When Tl2RhIrS4 (#164) (temperature: 300) is calculated with PET-OMAD, anharmonic (SCPH), static frequency at 300 K, on a structure that the potential relaxed and DFT didn't, the static ω(Γ) of the lowest optical branch at T = 300 K (SCPH, MLIP) is 22 cm⁻¹.
When Cs4Cu2Cd5S8 (#5) (temperature: 300) is calculated with PET-MAD, anharmonic (SCPH), static frequency at 300 K, on a structure that the potential relaxed and DFT didn't, the static ω(Γ) of the lowest optical branch at T = 300 K (SCPH, MLIP) is 27 cm⁻¹.
We ran PET-OMat, anharmonic (SCPH), static frequency at 300 K, on a structure that the potential relaxed and DFT didn't on BiSn4PTe4 (#12) (temperature: 300) and found that its static ω(Γ) of the lowest optical branch at T = 300 K (SCPH, MLIP) is 32 cm⁻¹.
We ran PET-OMAD, anharmonic (SCPH), static frequency at 300 K, on a structure that the potential relaxed and DFT didn't on ordered AgMg2.5Cd1.5I6Br3 (#150) (temperature: 300) and found that its static ω(Γ) of the lowest optical branch at T = 300 K (SCPH, MLIP) is 22 cm⁻¹.
We ran PET-OMat, anharmonic (SCPH), static frequency at 300 K, on a structure that the potential relaxed and DFT didn't on CsFeO2 (Fd-3m) (temperature: 300) and found that its static ω(Γ) of the lowest optical branch at T = 300 K (SCPH, MLIP) is -55 cm⁻¹.
We ran PET-OMAD, anharmonic (SCPH), static frequency at 300 K, on a structure that the potential relaxed and DFT didn't on Ag2HgGeSe3S (#8) (temperature: 300) and found that its static ω(Γ) of the lowest optical branch at T = 300 K (SCPH, MLIP) is 21 cm⁻¹.